| Formula | Symmetry | Theory | Result |
|---|---|---|---|
| Sc2Zr2SbAs | I4mm | r²SCAN | average Bader volume per Sc atom 12.8 Å³; average Bader volume per Zr atom 18.9 Å³; average Bader volume per Sb atom 35.2 Å³; average Bader volume per As atom 30.2 Å³ |
| RbAgPdF5 | Imma | r²SCAN | N(E_F) 0.23 per eV per atom |
| Ca3Pt8Au | R3m | r²SCAN | imaginary part of the interband dielectric function at 0.5 eV 69; imaginary part of the interband dielectric function at 0.75 eV 54; imaginary part of the interband dielectric function at 1 eV 32; imaginary part of the interband dielectric function at 1.25 eV 37; imaginary part of the interband dielectric function at 1.5 eV 30; imaginary part of the interband dielectric function at 2 eV 19 |
| BaRh2P2 | I4/mmm | r²SCAN | average Bader volume per Ba atom 25.7 Å³; average Bader volume per Rh atom 16.9 Å³; average Bader volume per P atom 19.8 Å³ |